First-principles data

clean Si(001)-2×1 with its outermost two layers replaced by Ge, neutral Ge atom on Si's site, slab model with a 2.36 nm² lateral cell / RPBE//r2SCAN+rVV10 (remark: r2SCAN+rVV10 missed its lab check) / E_seg(9→3), inter-row site, negative = favourable: -0.06 eV / E_seg(9→3), site below a dimer row, negative = favourable: -0.03 eV / fourth-layer segregation energy between the dimer rows, referenced to the ninth layer, negative if favourable: -0.03 eV / layer-9-to-layer-4 segregation energy, beneath-dimer-row position, negative values favour segregation: 0.02 eV / layer-9-to-layer-6 segregation energy, negative values favour segregation: 0.00 eV